DFT results

According to B3LYP-D4/C-PCM with 12 explicit outer waters, the [CuF(H₂O)₅]2+ cation in aqueous media (octahedral coordination, spin triplet) (remark: a species often fell apart among outer waters) has an average first-shell Cu–F distance of 1.906 Å, an average Cu–Ow bond distance of 2.007 Å, a number of H-bonds donated by the solute to the outer waters of 10 and a number of solute–outer water hydrogen bonds with the solute as acceptor of 2.